Calculated properties

Within rev-vdW-DF2, a neutral Cs vacancy in Cs2TaOCl5 [I4mm] (36-atom cell, from the pure elements) (remark: doubtful: it includes the strain energy of another functional's geometry) is found to have a defect formation energy of 5.7 eV.
A neutral O vacancy (next to 1 Ag, 1 Ni and 2 Pt) in AgNiPtO4 [Imma] (28-atom cell, from the pure elements) was studied in BEEF-vdW (remark: doubtful: it includes the strain energy of another functional's geometry), where its defect formation energy equals 1.3 eV.
Within r2SCAN+SOC, a neutral Al vacancy in In$_5$Al [Cmmm, No. 65] (supercell of 36 atoms, under aluminum-rich conditions) (remark: doubtful: the cells may differ in a second way, such as a distortion that only some of them made, so their differences needn't come from the stated change) is found to have a defect formation energy of -0.6 eV.
A neutral Nb vacancy in TiHf$_2$NbC$_4$ [P2/m, No. 10] (32-site supercell, all Δμ = 0 relative to the elemental phases) was studied in r2SCAN, where its defect formation energy equals 8.1 eV.
A neutral Np-on-Al antisite defect in NpAl$_3$ [Pm$\bar{3}$m, No. 221] (supercell of 32 atoms, under aluminum-rich conditions) was studied in vdW-DF2 (remark: doubtful: it includes the strain energy of another functional's geometry), where its defect formation energy equals 3.8 eV.
Within LDA, a neutral vanadium vacancy (site 1 of 3) in TiV$_3$In$_2$C$_2$ [P3m1, No. 156] (32-site supercell, all Δμ = 0 relative to the elemental phases) (remark: doubtful: it includes the strain energy of another functional's geometry) is found to have a defect formation energy of 3.5 eV.
Within r2SCAN+SOC, neutral H at an interstitial site in Ti$_2$Hf$_3$C$_3$N$_2$ [R3m, No. 160] (40-site supercell, all Δμ = 0 relative to the elemental phases) (remark: doubtful: it includes the strain energy of another functional's geometry) is found to have a defect formation energy of 1.4 eV.
Within PET-OMat-S (machine-learned potential), a neutral Rh vacancy in Mg$_6$RhPt [C2/m, No. 12] (32-site supercell, all Δμ = 0 relative to the elemental phases) is found to have a defect formation energy of 1.1 eV.
Within r2SCAN, a neutral Pd vacancy (15-fold site) in Pd5Al3 [P63/mcm] (32-atom cell, Al-rich) is found to have a defect formation energy of 0.4 eV.
Within HSE06, a neutral Ga-on-Ni antisite defect in UNiGa$_5$ [P4/mmm, No. 123] (28-site supercell, all Δμ = 0 relative to the elemental phases) (remark: not the ground state; doubtful: it includes the strain energy of another functional's geometry) is found to have a defect formation energy of 1.7 eV.
Within r2SCAN, a neutral Sb vacancy (5-fold site) in Sr2Rh4BiSb3 [C222] (30-atom cell, from the pure elements) is found to have a defect formation energy of 3.4 eV.
Within HSE06, a neutral P vacancy (site 3 of 3) in In5P3AsSb [Cm] (30-atom cell, from the pure elements) (remark: doubtful: it includes the strain energy of another functional's geometry) is found to have a defect formation energy of 3.0 eV.
Within PET-MAD-S 1.6 (machine-learned potential), a neutral La-on-Pd antisite defect in La$_2$Pd$_2$In [P4/mbm, No. 127] (30-site supercell, all Δμ = 0 relative to the elemental phases) is found to have a defect formation energy of 2.4 eV.
Within LDA, neutral Li at an interstitial site in SnSi$_{11}$ [C222, No. 21] (supercell of 48 atoms, under silicon-rich conditions) (remark: doubtful: it includes the strain energy of another functional's geometry) is found to have a defect formation energy of -0.2 eV.
A neutral I vacancy (site 2 of 3) in CsBe$_2$I$_5$ [C2, No. 5] (32-site supercell, all Δμ = 0 relative to the elemental phases) was studied in PBEsol, where its defect formation energy equals 3.4 eV.
A neutral N vacancy (site 4 of 7) in InGa$_2$Al$_4$N$_7$ [R3m, No. 160] (42-site supercell, all Δμ = 0 relative to the elemental phases) was studied in HSE06 (remark: doubtful: it includes the strain energy of another functional's geometry), where its defect formation energy equals 4.8 eV.
Within r2SCAN, neutral F at an interstitial site in La$_2$NbO$_5$ [I4/m, No. 87] (32-site supercell, all Δμ = 0 relative to the elemental phases) is found to have a defect formation energy of -1.6 eV.
Within PBEsol, a neutral In-on-Rh antisite defect (site 1 of 3) in Ca$_2$Rh$_4$InGa$_3$ [P$\bar{4}$m2, No. 115] (30-site supercell, all Δμ = 0 relative to the elemental phases) is found to have a defect formation energy of 1.5 eV.
Within HSE06, a neutral Ga vacancy (4-fold site) in Sr$_2$Pt$_4$Ga$_3$Bi [C222, No. 21] (30-site supercell, all Δμ = 0 relative to the elemental phases) (remark: doubtful: it includes the strain energy of another functional's geometry) is found to have a defect formation energy of 0.9 eV.
Within PBEsol, neutral O at an interstitial site in Sc$_2$MnPt$_9$ [P4/mmm, No. 123] (24-site supercell, all Δμ = 0 relative to the elemental phases) is found to have a defect formation energy of 0.9 eV.
Within MACE-MPA-0 (machine-learned potential), a neutral Ga vacancy (site 1 of 2) in In3Ga2Al3N8 [Cmm2] (32-atom cell, from the pure elements) (remark: doubtful: the cell, or its vacuum, may be too small for this result) is found to have a defect formation energy of 5.4 eV.
A neutral Pd-on-In antisite defect (next to 6 In, 6 Pd and 1 Pt) in PtPd$_3$In$_4$ [R3, No. 146] (32-site supercell, all Δμ = 0 relative to the elemental phases) was studied in r2SCAN (remark: doubtful), where its defect formation energy equals 1.2 eV.
A neutral Al vacancy (site 1 of 2) in HfZr$_2$Rh$_2$NiAl$_3$ [Cm, No. 8] (27-site supercell, all Δμ = 0 relative to the elemental phases) was studied in MACE-MPA-0 (machine-learned potential), where its defect formation energy equals 2.6 eV.
Neutral N at an interstitial site in Sc$_3$O [P6$_3$22, No. 182] (supercell of 24 atoms, under oxygen-rich conditions) was studied in PBEsol, where its defect formation energy equals -3.7 eV.
Within PBEsol, a neutral N interstitial in YAg2Si2 [I4/mmm] (25-atom cell, from the pure elements) is found to have a defect formation energy of 0.6 eV.
A neutral K vacancy in Cs$_3$KS$_2$ [P$\bar{4}$m2, No. 115] (24-site supercell, all Δμ = 0 relative to the elemental phases) was studied in r2SCAN+rVV10, where its defect formation energy equals 2.8 eV.
Within MACE-MPA-0 (machine-learned potential), a neutral Nb vacancy (site 4 of 7) in TaNb$_{15}$ [Cmmm, No. 65] (supercell of 32 atoms, under niobium-rich conditions) (remark: doubtful: it relaxed to a cell whose proportions differ from the given one's by over 8%) is found to have a defect formation energy of 2.7 eV.
Within r2SCAN+D3(BJ)+SOC, neutral interstitial Nb in Ti$_3$NbN [Pm$\bar{3}$m, No. 221] (35-site supercell, all Δμ = 0 relative to the elemental phases) is found to have a defect formation energy of 5.0 eV.
Within r2SCAN, neutral H at an interstitial site in CrAsSe [P2$_1$3, No. 198] (24-site supercell, all Δμ = 0 relative to the elemental phases) is found to have a defect formation energy of 1.1 eV.
Within HSE06, neutral interstitial Se in AgHg$_2$InSe$_4$ [I$\bar{4}$2m, No. 121] (32-site supercell, all Δμ = 0 relative to the elemental phases) (remark: doubtful: it includes the strain energy of another functional's geometry) is found to have a defect formation energy of 1.5 eV.
A neutral P vacancy (site 1 of 3) in Al$_7$P$_6$As [Imm2, No. 44] (28-site supercell, all Δμ = 0 relative to the elemental phases) was studied in PBEsol, where its defect formation energy equals 3.9 eV.
A neutral Se vacancy (next to 3 Cd and 3 Mg) in MgCd$_2$Sn$_2$Se$_5$ [Cm, No. 8] (30-site supercell, all Δμ = 0 relative to the elemental phases) was studied in vdW-DF (remark: doubtful: it includes the strain energy of another functional's geometry), where its defect formation energy equals 2.4 eV.